First-principles data

* tetragonal InNiZr4 (P4/mcc, tetragonal), at 6 GPa: DFT-r2SCAN (remark: doubtful) RI at 589 nm 2.507